{"compound": "La4Zr3O12", "space_group": "P-1", "method": "r²SCAN", "strongest infrared line [cm-1]": 284, "strongest infrared line's intensity [km/mol]": 2981, "total infrared intensity [km/mol]": 21353, "highest polar longitudinal frequency [cm-1]": 678}
{"compound": "tetragonal FeWO4Cl", "space_group": "P4/nmm", "method": "r²SCAN+U+rVV10 and HSE06", "strongest infrared line [cm-1]": 827, "strongest infrared line's intensity [km/mol]": 4566, "total infrared intensity [km/mol]": 7122, "highest polar longitudinal frequency [cm-1]": 994}